| formula | space group | case | functional | result |
|---|---|---|---|---|
| Ni5Pt3 | P4/mmm | - | optB88-vdW+SOC | density of states within about 0.2 eV of the Fermi level 1.588 states/eV per atom; largest spin moment on one atom 0.613 μB; largest orbital moment on one atom, in size 0.057 μB |
| NbPd4Pt2Zr | P4/mmm | - | WC | density of states within about 0.2 eV of the Fermi level 0.923 states/eV per atom |
| YAgSn | P63mc | +1.2% biaxial strain in the (0001) plane | BLYP | density of states within about 0.2 eV of the Fermi level 0.167 states/eV per atom |
| MoNiRu2 | P4/mmm | with the lattice vectors of NbRu2Ni | BEEF-vdW | density of states within about 0.2 eV of the Fermi level 0.839 states/eV per atom; mean Fermi velocity 3.853 10⁵ m/s; largest spin moment on one atom 0.000 μB |
| ZrPd | P4/nmm | on the lattice of NbPd | rev-vdW-DF2 | density of states within about 0.2 eV of the Fermi level 0.781 states/eV per atom |
| FeIY | P-3m1 | with the lattice vectors of YGaI | vdW-DF2 | density of states within about 0.2 eV of the Fermi level 0.528 states/eV per atom; spin polarisation near the Fermi level -65.26 %; largest spin moment on one atom 1.494 μB |
| IrTi | P4/mmm | -0.8% strain applied along the [001] axis | WC | density of states within about 0.2 eV of the Fermi level 0.990 states/eV per atom; mean Fermi velocity 4.252 10⁵ m/s; uniaxial stress, positive in tension -1.916 GPa |
| GeHf2Pt | P21/m | - | hybrid DFT (HSE06) | density of states within about 0.2 eV of the Fermi level 0.434 states/eV per atom |
| tungsten (W) | - | - | hybrid DFT (HSE06) | density of states within about 0.2 eV of the Fermi level 0.302 states/eV per atom; mean Fermi velocity 10.07 10⁵ m/s; energy relative to the Pm-3n structure -143.6 meV/atom |
| NbW | Amm2 | -0.8% strain applied along the [001] axis | DFT-PBEsol | density of states within about 0.2 eV of the Fermi level 0.614 states/eV per atom; energy relative to the unstrained cell 0.799 meV/atom; uniaxial stress, positive in tension -1.783 GPa |
| CoNi4Pd4 | I4/mmm | - | HSE12s | density of states within about 0.2 eV of the Fermi level 0.251 states/eV per atom; spin polarisation near the Fermi level -20.49 %; largest spin moment on one atom 2.572 μB |
| Ge2NZr6 | P-31m | - | optB88-vdW | density of states within about 0.2 eV of the Fermi level 0.826 states/eV per atom |
| MoSe4Ta2Te2 | P3m1 | (0001) plane strained biaxially by +3% | MVS | density of states within about 0.2 eV of the Fermi level 0.679 states/eV per atom |
| CrHf2N4Nb | C2/m | - | DFT-PBEsol | density of states within about 0.2 eV of the Fermi level 0.468 states/eV per atom; spin polarisation near the Fermi level 23.95 %; largest spin moment on one atom 2.070 μB |
| Co2Cu2Ni | C2/m | - | DFT (r2SCAN) | density of states within about 0.2 eV of the Fermi level 0.705 states/eV per atom; spin polarisation near the Fermi level -60.01 %; largest spin moment on one atom 1.895 μB |
| BInNbTa | P-3m1 | with the lattice vectors of TaNbInC | DFT (LDA) | density of states within about 0.2 eV of the Fermi level 0.226 states/eV per atom |